Simulation summary

Formula & Space group & Case & Method & Result \\
\hline
orthorhombic LiInMn2Sn2 & Imma, no. 74 & - & PBEsol & bulk modulus 42 GPa \\
tetragonal Fr2LiScBr2Cl4 & I4/mmm, no. 139 & - & PBEsol & lowest optical phonon at the zone centre (negative if imaginary) 33.41 cm⁻¹; mean electronic relative permittivity 3.470; long-wavelength refractive index (mean over directions) 1.863; birefringence (extraordinary less ordinary index) 0.022 \\
VSi & P213 & - & MS1 & volume 13.2 Å³/atom \\
NaRhF6 & R-3 & -2.4% biaxial strain in the (0001) plane, other dimensions held & r²SCAN & density of states within about 0.2 eV of the Fermi level 0.674 states/eV per atom; spin polarisation near the Fermi level -100 %; largest spin moment on one atom 1.096 μB \\